DFT results

compound, symmetry, method, result
VCrNaO₅, C2/c, r2SCAN+U, net magnetization 0.00 μB per atom
Al₂Os₂LaB, P4/mmm, DFT (r2SCAN), product of resistivity and electron mean free path along the least favourable axis 27.2 ×10⁻¹⁶ Ω m²
Zn₆MgCa₁₂, Im3̄, DFT (r2SCAN), mean atoms-in-molecules (AIM) basin volume for Ca 19.9 Å3; mean atoms-in-molecules (AIM) basin volume for Mg 85.4 Å3; mean atoms-in-molecules (AIM) basin volume for Zn 45.3 Å3
Ca3SnTe4, P4/mmm, r2SCAN+rVV10, "Pugh's ratio B/G 1.60; longitudinal sound velocity 4.03 km s⁻¹; transverse acoustic velocity 2.35 km s⁻¹; Debye-averaged speed of sound 2.61 km s⁻¹; ΘD 244 K; κL,min 0.48 W/mK"
In₃Cu₂PdMg₃, P6̄2m, DFT (r2SCAN), unscreened free-carrier plasma energy ħω_p 6.01 eV; minimum unscreened plasma energy over polarizations 5.85 eV; lowest bulk plasmon energy 11.69 eV; negative of the ratio of the real to the imaginary part of the permittivity at 633 nm 0.61; total solar absorptance of an opaque surface 23 %; VLT (10 nm film) 18 %
Ag₈Cu, P3̄1m, DFT (r2SCAN), "real part of the dielectric function at 633 nm -16; optical dielectric constant (imaginary part, 633 nm) 1.1"
ThCd2Pb, P4/mmm, DFT (r2SCAN), intraband plasma frequency 5.09 eV; RMS Fermi velocity 7.21 ×10⁵ m/s; resistivity–mean free path product (ρλ) 14.5 ×10⁻¹⁶ Ω m²; lowest Drude plasma frequency 4.99 eV; largest intraband plasma frequency 5.13 eV; ρλ along the most favorable axis 13.8 ×10⁻¹⁶ Ω m²
Sr2Pt4In3Ga, P-4m2, DFT (r2SCAN), magnitude of e²qQ/h at the Ga site 11.4 MHz; highest Ga NQR frequency 5.71 MHz